Calculated properties

Formula	Symmetry	Method	Remark	Result
cubic PdMn₇	Fm3̄m	r2SCAN	doubtful	volumetric mass density 6.784 g/cm³; mean nearest-neighbor separation 2.770 Å; lattice constant a 7.834 Å; average nearest-neighbor distance at the 12-coordinate Mn site 2.770 Å
monoclinic Li₂ThGeSeS₃	Pm	r2SCAN	doubtful: the cell and its end members may not have kept one structure	ΔH_mix relative to Li₂ThGeSe₄ (P2/m) and Li₂ThGeS₄ (P2/m) 7.005 meV per atom